Simulation summary

W(110)/a-HfO₂/W(110) stack with 6.2 extra O atoms per nm², Hf atom (bonded to 6 O at 2.01 to 2.66 Å and 1 W at 2.92 Å; 2.5 Å into the amorphous HfO2 from the electrode's outer plane) in a stack; r²SCAN ΔSCF (remark: atoms' shifts narrowly missed their lab check; one small model of the interface; the stack has a lower, rebuilt form; a final state screened by an electron from the metal, up to 1 eV under the poorly screened one; the oxide's binding energies are probably too high); ΔBE (Hf 4f, Fermi-referenced solid minus vacuum-referenced HfF₄ gas): -8.96 eV